Calculated properties

PBEsol predicts that Pd5ZnAs (P4/mmm) has an average DOS within approximately ±0.2 eV of the Fermi level of 0.414 states/eV per atom, a Hill-averaged shear modulus G$_H$ of 61.36 GPa, a polycrystalline Young's modulus (Hill) of 164.9 GPa, an elastic tensor component C$_{11}$ of 234.9 GPa, an elastic tensor component C$_{12}$ of 145.4 GPa and an elastic tensor component C$_{13}$ of 148.8 GPa.
HSE06 gives Pb$_2$HfTiO$_6$ (R3, No. 146) (at the lattice parameters of Pb$_2$HfZrO$_6$) a calculated direct gap E$_g$,dir of 3.840 eV.